Simulation summary

Compound  System  Theory  Remark  Result
SiO2 (amorphous, surface OH: 4.1 nm⁻²)  cell's unreacted O-H bonds (4, held in place) around the step O-H* + SiPh(OMe)3 → O-SiPh(OMe)2* + MeOH, 1.5 nm² supercell  PBEsol Born charges  not checked against measurements; one small patch, and a learned potential made the glass; the product may have lower forms; rough, from few k-points  summed IR stretch intensity (after the step, E ⊥ surface) 46 km/mol
Si(001)-(2×1):H surface  cell's unreacted Si-H bonds (14, held in place) around the step BH3(g) + H* → BH2* + H2(g) (at a surface Si atom), 2.4 nm² supercell  PBEsol Born charges  not checked against measurements; rough, from few k-points  total IR intensity of their stretching modes before the reaction step (electric field normal to the surface) 187 km/mol